{"formula": "clean Al(111)", "case": "Cl atom (in Cl3Si; bonded to Si; one of 2 alike) of reacted SiCl4 (split into Cl3Si (on Al) and Cl (on Al)), 0.91 nm⁻² coverage", "xc": "PBEsol ΔSCF on r2SCAN+rVV10 geometries", "remark": "its lab check passed, but had no case like this; other products may be lower", "EB(Cl 2p3/2) (EF = 0, calibrated to one experimental line) [eV]": 199.34}
{"formula": "bare W(110)", "case": "Cl atom (in Cl3Mo; bonded to Mo, and to W of the surface) of the adsorbed product of the step MoCl4* → MoCl3* + Cl* (earlier: MoCl5 dissociates at its bond to Cl), coverage 0.88 per nm²", "xc": "RPBE ΔSCF on r2SCAN+rVV10 geometries", "remark": "its lab check passed, but had no case like this; the product may have lower forms", "EB(Cl 2p3/2) (EF = 0, calibrated to one experimental line) [eV]": 198.92}
{"formula": "bare CoSi2(111), ending in a Si-Co-Si trilayer", "case": "Cl atom (in CH3Cl2Si; bonded to Si) of reacted SiMeCl3 (split into CH3Cl2Si (on Co and Si) and Cl (on Co and Si)), coverage 0.91 per nm²", "xc": "PBEsol ΔSCF on r2SCAN+rVV10 geometries", "remark": "its lab check passed, but had no case like this; other products may be lower", "EB(Cl 2p3/2) (EF = 0, calibrated to one experimental line) [eV]": 198.85}
{"formula": "clean (-111) face of HfO2 in the monoclinic phase", "case": "Cl atom (bonded to Zr, and to 2 Hf of the surface) of intact adsorbed ZrCl4, 0.76 nm⁻² coverage", "xc": "HSE06 ΔSCF on r2SCAN+rVV10 geometries", "remark": "its lab check passed, but had no case like this; partly dissociated, with a bond stretched by over 18%", "EB(Cl 2p3/2) (adsorbate-free surface E_vac = 0, calibrated to one experimental line) [eV]": 203.77}